rev-vdW-DF2 gives Ni(cyclo[CCHCHCHCH]) adsorbed on Ni/Si-terminated NiSi(111) a shortest adsorbate-to-substrate Ni–Si bond distance of 2.27 angstrom, a d<sub>min</sub>(Ni_ads-Ni_surf) of 2.54 angstrom, a shortest adsorbate-to-substrate C–Si bond distance of 1.88 angstrom, a max. Ni-C bond length (adsorbate) of 2.23 angstrom and a r<sub>max</sub>(C–C), adsorbate-internal bonds of 1.45 angstrom.